Within PET-MAD-S 1.6 (machine-learned potential), In2Ga3N5 (R3m) (-0.5% uniaxial strain along [11-20]) is found to have an energy relative to the unstrained cell of 0.227 meV/atom and a uniaxial stress, positive in tension of -1.098 GPa.

Within DFT (r2SCAN), K$_2$SiAsP (#46) (-2.4% axial strain along [001] at fixed cross-section) is found to have an energy relative to the unstrained cell of 2.235 meV/atom and a uniaxial stress, positive in tension of -1.049 GPa.

Within DFT-PBEsol, Al$_7$PSb$_6$ (#119) (+1.5% axial strain along [100] at fixed cross-section) is found to have an energy relative to the unstrained cell of 1.924 meV/atom and a uniaxial stress, positive in tension of 1.502 GPa.

Within DFT-PBEsol, InBPSb (#156) ([1$\bar{1}$00] axis strained uniaxially by -3.6%) is found to have an energy relative to the unstrained cell of 11.27 meV/atom and a uniaxial stress, positive in tension of -4.532 GPa.

PbSn2Se3 (Immm) (+2.25% biaxial strain in the (001) plane, other dimensions held) was studied in hybrid DFT (HSE06), where its energy relative to the unstrained cell equals 8.743 meV/atom and its mean in-plane stress, positive in tension equals 2.356 GPa.

RbYbSe$_2$ (#166) ((0001) plane strained biaxially by +0.5%) was studied in OFR2 (remark: 4f levels left out), where its energy relative to the unstrained cell equals 0.360 meV/atom and its mean in-plane stress, positive in tension equals 0.439 GPa.

Within DFT-PBEsol, Mo3RuIrPt (Amm2) (under uniaxial strain of +2.4% in the [001] direction) (remark: doubtful) is found to have an energy relative to the unstrained cell of 8.848 meV/atom.

UNi$_4$Zn (#216) ((001) plane strained biaxially by +2.4%) was studied in SevenNet-l3i5 (machine-learned potential), where its energy relative to the unstrained cell equals 6.985 meV/atom and its mean in-plane stress, positive in tension equals 3.368 GPa.

monoclinic InNbO$_4$ ([100] axis strained uniaxially by +0.8%) was studied in MACE-MPA-0 (machine-learned potential), where its energy relative to the unstrained cell equals 0.341 meV/atom and its uniaxial stress, positive in tension equals 1.086 GPa.

CdZrSi2O7 (C2) (-4.5% uniaxial strain along [100]) was studied in DFT-PBEsol, where its energy relative to the unstrained cell equals 14.33 meV/atom and its uniaxial stress, positive in tension equals -7.967 GPa.

FeSi-type CoGe ((111) plane strained biaxially by -0.75%) was studied in PET-OMat-S (machine-learned potential), where its energy relative to the unstrained cell equals 1.315 meV/atom and its mean in-plane stress, positive in tension equals -2.251 GPa.

C$_5$H$_4$N$_2$O$_2$ (#11) ([010] axis strained uniaxially by -1%) was studied in r2SCAN+D3(BJ), where its energy relative to the unstrained cell equals 0.077 meV/atom and its uniaxial stress, positive in tension equals -0.252 GPa.

wurtzite-stannite Cu$_2$HgGeS$_4$ (#31) (+2.25% biaxial strain in (010), no Poisson relaxation) was studied in MACE-MPA-0 (machine-learned potential), where its energy relative to the unstrained cell equals 9.026 meV/atom and its mean in-plane stress, positive in tension equals 2.991 GPa.

Within DFT-PBEsol, Cu$_2$HfSSe$_2$ (#12) (+2.4% axial strain along [010] at fixed cross-section) is found to have an energy relative to the unstrained cell of 3.951 meV/atom and a uniaxial stress, positive in tension of 2.817 GPa.

Hf$_4$MoWPb$_2$ (#123) ((100) plane strained biaxially by +1%) was studied in DFT (r2SCAN) (remark: doubtful), where its energy relative to the unstrained cell equals 1.941 meV/atom.

face-centered cubic Ag ((110) plane strained biaxially by -1.5%) was studied in SevenNet-0 (machine-learned potential), where its energy relative to the unstrained cell equals 2.228 meV/atom and its mean in-plane stress, positive in tension equals -1.316 GPa.

RhN$_2$ (#58) (+1.6% axial strain along [010] at fixed cross-section) was studied in DFT (r2SCAN) (remark: doubtful), where its energy relative to the unstrained cell equals 4.212 meV/atom.

Within SevenNet-0 (machine-learned potential), La$_3$Ni$_2$Sn$_7$ (#65) (-2.4% axial strain along [010] at fixed cross-section) is found to have an energy relative to the unstrained cell of 4.516 meV/atom and a uniaxial stress, positive in tension of -2.470 GPa.

Within DFT-PBEsol, BaTi$_2$O$_5$ (#12) (under +3.38% shear between [100] and [010]) is found to have an energy relative to the unstrained cell of 3.763 meV/atom and a shear stress of 2.855 GPa.

Within PET-MAD-S 1.6 (machine-learned potential), Ca$_2$SnO$_4$ (#55) ((001) plane strained biaxially by -1.5%) is found to have an energy relative to the unstrained cell of 4.889 meV/atom and a mean in-plane stress, positive in tension of -4.025 GPa.

Within PET-OMat-S (machine-learned potential), Y$_4$Hf$_3$ (#139) ((001) plane strained biaxially by +2%) is found to have an energy relative to the unstrained cell of 3.976 meV/atom and a mean in-plane stress, positive in tension of 1.111 GPa.

AgTlVF$_6$ (#216) ((111) plane strained biaxially by -3%) was studied in PET-OMat-S (machine-learned potential), where its energy relative to the unstrained cell equals 3.312 meV/atom and its mean in-plane stress, positive in tension equals -0.936 GPa.

Within MACE-MPA-0 (machine-learned potential), FeSi-type RuSi (P213) (+1.5% biaxial strain in the (111) plane) is found to have an energy relative to the unstrained cell of 7.594 meV/atom and a mean in-plane stress, positive in tension of 5.877 GPa.

Within SevenNet-0 (machine-learned potential), TiAg$_6$Al$_5$ (#65) (+1.5% biaxial strain in (001), no Poisson relaxation) is found to have an energy relative to the unstrained cell of 4.647 meV/atom and a mean in-plane stress, positive in tension of 2.828 GPa.

Within DFT (r2SCAN), InGa4Al2Sb7 (R3m) (-4.5% biaxial strain in the (0001) plane) is found to have an energy relative to the unstrained cell of 49.32 meV/atom and a mean in-plane stress, positive in tension of -6.228 GPa.

Within PET-OMat-S (machine-learned potential), HfTiMoPd (#99) ((001) plane strained biaxially by +3.6%) is found to have an energy relative to the unstrained cell of 33.23 meV/atom and a mean in-plane stress, positive in tension of 8.316 GPa.

BaCuPS$_4$ (#82) ((001) plane strained biaxially by +4.5%) was studied in DFT (r2SCAN), where its energy relative to the unstrained cell equals 13.19 meV/atom and its mean in-plane stress, positive in tension equals 1.978 GPa.

Within rev-vdW-DF2, TiMnTe$_4$ (#164) (+3% biaxial strain in (0001), no Poisson relaxation) is found to have an energy relative to the unstrained cell of 11.70 meV/atom and a mean in-plane stress, positive in tension of 2.473 GPa.

Ru$_2$Ge$_3$ (#167) ((10$\bar{1}$0) plane strained biaxially by -0.5%) was studied in DFT (r2SCAN), where its energy relative to the unstrained cell equals 0.818 meV/atom and its mean in-plane stress, positive in tension equals -1.315 GPa.

NiZn2O4 (Imma) (-0.75% biaxial strain in the (010) plane) was studied in DFT-PBEsol, where its energy relative to the unstrained cell equals 1.347 meV/atom and its mean in-plane stress, positive in tension equals -2.167 GPa.

Within DFT-PBEsol, Na2ScInCl6 (R3) (+2.25% uniaxial strain along [1-100], other dimensions held) is found to have an energy relative to the unstrained cell of 0.920 meV/atom and a uniaxial stress, positive in tension of 0.707 GPa.

Within SevenNet-l3i5 (machine-learned potential), Sc$_2$TiO (#194) ((0001) plane strained biaxially by +2%) is found to have an energy relative to the unstrained cell of 6.257 meV/atom and a mean in-plane stress, positive in tension of 2.987 GPa.